Within the learned potential PET-MAD (on structures that it relaxed and DFT didn't), hexagonal perovskite Ba₅Ta₄O₁₅ (ion: Cu, by: interstitial) is found to have a migration barrier for interstitial Cu, by a learned potential of 1.50 eV. Within the learned potential PET-MAD (on structures that it relaxed and DFT didn't), huanzalaite (MgWO₄) (ion: Cu, by: interstitial) is found to have a migration barrier for interstitial Cu, by a learned potential of 0.39 eV and a migration barrier for interstitial Cu in all three directions, by a learned potential of 1.22 eV. Within the learned potential PET-MAD (on structures that it relaxed and DFT didn't), Ca2Ta2O7 (space group Fd-3m) (ion: Cu, by: interstitial) is found to have a migration barrier for interstitial Cu, by a learned potential of 1.99 eV and a migration barrier for interstitial Cu in all three directions, by a learned potential of 1.99 eV. Within the learned potential PET-MAD (on structures that it relaxed and DFT didn't), melilite-type Y₂Be₂GeO₇ (ion: Cu, by: interstitial) is found to have a migration barrier for interstitial Cu, by a learned potential of 0.84 eV and a migration barrier for interstitial Cu in all three directions, by a learned potential of 0.97 eV.